Task: estimate the hybrid DFT (HSE06) result for a Ge dangling bond (backed by three Ge) near the interface of GeO2 on Ge(001) (0.9 Å into the Ge from interface 1, total charge +1, reaction: Ge-H + H in a bond of the channel → bare Ge + H2) (remark: one path at one site in one model; an end point may not be fully relaxed; the reactants have a lower arrangement; not checked against measurements).
Answer: initial-state energy E<sub>IS</sub> referenced to an isolated neutral DB, H<sub>2</sub>(g) and a hole at the germanium valence band edge 0.29 eV

Q: What does HISS give for a Si dangling bond (backed by two O and one Ge) near the interface of SiO2 on Ge(001) (1.1 Å into the amorphous SiO2 from interface 2, total charge +1, reaction: Si-H + H in a bond of the channel → bare Si + H2) (remark: one path at one site in one model; the bonds that change differ from those named; the same calculation in HSE06 missed its lab check)?
A: The initial-state energy E<sub>IS</sub> referenced to an isolated neutral DB, H<sub>2</sub>(g) and a hole at the germanium valence band edge is -1.03 eV and the final-state energy E<sub>FS</sub> measured from the separated neutral dangling bond, gas-phase H<sub>2</sub> and hole at the top of the Ge valence band is -1.34 eV.

Task: estimate the hybrid DFT (HSE06) result for a germanium dangling bond back-bonded to three germanium atoms near the interface of HfO<sub>2</sub> with Ge(001) (0.7 Å into the Ge from interface 2, the lower (001) face of Ge against HfO2, total charge +1, reaction: Ge-H + H in a bond of the channel → bare Ge + H2) (remark: one path at one site in one model; an end point may not be fully relaxed; may include a change elsewhere in the stack; the reactants have a lower arrangement; not checked against measurements).
Answer: initial-state energy E<sub>IS</sub> referenced to an isolated neutral DB, H<sub>2</sub>(g) and a hole at the germanium valence band edge 0.15 eV